r²SCAN+rVV10 run on atomic F adsorbed on Ru(0001), with a full layer of H in fcc hollows, coverage 0.99 per nm² (remark: at best metastable, as a reacted form is lower in r2SCAN+rVV10) finished: net Bader charge of the adsorbate = -0.64 e, change in work function on adsorption (ΔΦ) = 0.49 eV, size of the Hirshfeld-partitioned spin moment on the adsorbed species = 0.00 Bohr magnetons
ωB97M-V with measured sublimation enthalpies and rev-vdW-DF2's formation energy of the solid run on the reaction 5 Al(C2H5)3(g) + TiI4(g) → TiAl(s) + 4 Al(C2H5)2I(g) + 7/2 C2H4(g) + 7/2 C2H6(g) (remark: this method missed its lab check) finished: reaction enthalpy at 298 K = -1.60 eV
r²SCAN+rVV10//rev-vdW-DF2 run on CpH adsorbed on Rh(211) (remark: the same calculation in rev-vdW-DF2 missed its lab check; the slab's lower magnetic state isn't used) finished: adsorption energy (negative values indicate binding) = -3.13 eV, formation energy relative to CH4(g) and H2(g) = 3.63 eV
r²SCAN run on a-In–Ga–Zn–O with cation ratio In:Ga:Zn = 2:2:1, O atom (bonded to 1 In and 2 Ga; 3.12 Å from the defect) at interstitial H (charge +1; as a hydroxyl; nearest metals Ga at 2.4 Å, In at 2.6 Å, In at 2.7 Å, In at 3.0 Å and Ga at 3.3 Å) (remark: such values missed their lab check; a learned potential made the glass; includes a lasting rearrangement of the glass) finished: nuclear quadrupole coupling constant C_Q of ¹⁷O = 5.41 MHz, EFG asymmetry parameter η = 0.08
PBEsol + Landauer transport run on Σ11 (441)/(-2-25)[1-10] asymmetric tilt grain boundary in rock-salt TiN (remark: the same calculation in r2SCAN missed its lab check on pure metals' clean boundaries) finished: area-normalized resistance = 1.79 fΩ m², mean probability of electron backscattering into the (441) grain for incidence from that grain = 69.6 %, mean probability of electron backscattering into the (-2-25) grain for incidence from that grain = 69.1 %, Landauer conductance divided by cross-sectional area = 0.3881 ×10¹⁵ S/m²
HSE06 run on ZrNiAl (space group P-62m), r2SCAN structure finished: vF (Fermi-surface average) = 5.26 ×10⁵ m/s
PBEsol run on cubic ruthenium aluminide (space group Pm-3m), (4 4 -1) facet, unreconstructed, vicinal to (110), lowest-energy edge termination in PBEsol at midway chemical potentials, whose least coordinated atom is Al with 7 neighbours, with 0.5 more Al atoms per period than the crystal and its terraces would have (remark: not checked against measurements) finished: E_vac − EF = 4.7 eV
ωB97X-D3(BJ) run on gaseous TaH2, name: tantalum dihydride (remark: a ground state's spin is unsure) finished: Hirshfeld charge q(Ta) = 0.34 e, net charge on each H atom from Hirshfeld population analysis = -0.16 e, integrated spin density on the Ta atom (Hirshfeld partitioning) = 2.94, Hirshfeld spin density on each hydrogen atom = 0.02